First-principles data

r2SCAN+rVV10 predicts that Cu$_2$SnGeO$_6$ in Pmm2 has a calculated energy band gap of 0.00 eV.

SG4 gives Cd$_6$HgTe$_7$ in R3m a calculated energy band gap of 0.27 eV.

GW (G0W0 from HSE06) predicts that Ag2AlS2ScTe2 in C2 (on the lattice of Ag2AlGaS2Te2) has a calculated energy band gap of 2.26 eV.

HSE06 hybrid DFT predicts that Na$_4$BaAs$_2$ in R$\bar{3}$m (+3% biaxial strain in the (10-10) plane) has a calculated energy band gap of 0.99 eV.

PBEsol+DMFT predicts that Co$_3$Pb in Cmcm has a calculated energy band gap of 0.00 eV.

mBJ gives K2NiF4-type Ca2GeO4 in I4/mmm a calculated energy band gap of 5.01 eV.

LDA (VWN) predicts that Fe$_9$Al$_2$Zn in P$\bar{3}$m1 has a calculated energy band gap of 0.00 eV.

HSE06 hybrid DFT gives Ag4Fe2Sn2Se7S in Pm (at 2 GPa) a calculated energy band gap of 1.22 eV.

DD-PBE0 predicts that HfZr$_7$N$_8$O$_4$ in Imm2 has a calculated energy band gap of 2.99 eV.

RS-DDH gives Pb2CdCl6 in P-31m a calculated energy band gap of 4.88 eV.

evGW0@PBEsol gives ZrTiSe2H2Br2 in R3m (-1.5% biaxial strain in the (0001) plane) a calculated energy band gap of 2.73 eV.

r2SCAN meta-GGA gives MnFeCu$_2$Te$_4$ in P$\bar{4}$2m a calculated energy band gap of 0.00 eV.

r2SCANh predicts that AuFeFBr3 in P1 has a calculated energy band gap of 1.87 eV.

DFT (PBEsol) predicts that CoAuAg$_4$Sn$_6$ in P$\bar{3}$m1 has a calculated energy band gap of 0.00 eV.

HISS predicts that ZrRhGa in P-6m2 has a calculated energy band gap of 0.00 eV.

HSE06 hybrid DFT predicts that CsInMo2O8 in P-3m1 (+1.2% uniaxial strain along [11-20]) has a calculated energy band gap of 5.82 eV.

DFT (PBEsol) predicts that Ba$_2$Mg$_6$Si$_2$Ge in Imm2 has a calculated energy band gap of 0.00 eV.

HISS predicts that CdLaAu2Zn2 in C2/m (on the lattice of MgLaAu2Zn2) has a calculated energy band gap of 0.00 eV.

GW (G0W0 from r2SCAN) gives KLiMg3O4 in Cm a calculated energy band gap of 5.93 eV.

WC gives CdMoN2 in P63mc (on the lattice of ZnMoN2) a calculated energy band gap of 0.00 eV.

MS2 gives Sr2MgCd3Sb2Bi2 in Cm (remark: doubtful: the gap is so narrow that the bands may be crossed or inverted) a calculated energy band gap of 0.08 eV.

DFT (PBEsol) predicts that cubic calcium metasilicate perovskite in Pm$\bar{3}$m has a calculated energy band gap of 3.93 eV.

r2SCAN meta-GGA predicts that NaCl-type uranium antimonide has a calculated energy band gap of 0.00 eV. In the lab, it shows a band gap of 0 eV (NaCl type, metallic, no gap).

PBEsol+DMFT gives Ru$_5$Ga$_3$ in Cmmm a calculated energy band gap of 0.00 eV.

HSE06 hybrid DFT gives chalcopyrite cadmium silicon arsenide in I$\bar{4}$2d a calculated energy band gap of 1.46 eV. Experimentally, it has a band gap of 1.55 eV (chalcopyrite).

HSE06+D3(BJ) gives C$_6$H$_6$BrN in P2$_1$/m (at 6 GPa) a calculated energy band gap of 4.46 eV.

HSE06 hybrid DFT predicts that Ca$_2$TeF$_2$ in P$\bar{3}$m1 (-0.5% biaxial strain in the (11-20) plane) has a calculated energy band gap of 2.43 eV.

HSE06 hybrid DFT gives MnWCo$_3$ in Cc (on the lattice of TaWCo3) a calculated energy band gap of 0.00 eV.

DFT (PBEsol) gives TaNbNi in Fmmm a calculated energy band gap of 0.00 eV.

HSE03 gives In$_2$SbTe$_3$ in P$\bar{3}$m1 a calculated energy band gap of 0.00 eV.

HSE06 hybrid DFT gives Mg3ZnO4 in Cmmm (on the lattice of Mg3MnO4) a calculated energy band gap of 5.02 eV.

DFT (PBEsol) gives Cu$_2$PtAl$_3$ in P4/mmm a calculated energy band gap of 0.00 eV.